First-principles data

* bare CoSi2(111), ending in a Si-Co-Si trilayer, surface Co atom (bonded to 7 Si, and to N of the adsorbate; 0.6 Å below the adsorbate-free surface's top heavy atom) beside intact adsorbed N2O, coverage 0.91 per nm²: r2SCAN on r2SCAN+rVV10 geometries (remark: at best metastable, as a reacted form is lower) Bader charge on Co in the ground state -0.82 e, Bader charge on Co in the core-hole state, including the charge of the hole -0.60 e
* clean Co(0001), surface Co atom (bonded to 9 Co, and to Ru of the adsorbate; 0.1 Å below the adsorbate-free surface's top heavy atom) beside the adsorbed product of the step Ru(dmbd)(CO)3 → Ru(dmbd)(CO)2* + CO* (dmbd = 2,3-dimethylbutadiene), adsorbate coverage of 1.19 per nm²: r2SCAN on r2SCAN+rVV10 geometries (remark: the product may have lower forms) Bader charge on Co in the ground state -0.05 e, Bader charge on Co in the core-hole state, including the charge of the hole -0.17 e, ground-state μ_spin(Co) 1.83 Bohr magnetons, μ_spin(Co) with the core hole 0.47 Bohr magnetons